First-principles data

Zn<sub>4</sub>Se<sub>3</sub>Te [I-42m, no. 121] was studied in SevenNet-l3i5 (machine-learned potential), where its average volume per atom equals 25.0 Å³/atom.